Computed values

Within PBEsol, the (001) face of cubic rubidium borohydride in No. 216 (7.0 Å thick film) is found to have an ionization potential of 6.44 eV.

A sheet of rhombohedral Bi2Se3 in R-3m (1 layer) was studied in LDA, where its ionization potential equals 6.24 eV.

Within rVV10, a sheet of nickel bromide in No. 166 (thickness of 3 layers) is found to have an ionization potential of 6.14 eV.

A sheet of Mo₂S₃Se in No. 12 (thickness of 2 layers) was studied in PBE+D3(BJ), where its ionization potential equals 5.66 eV.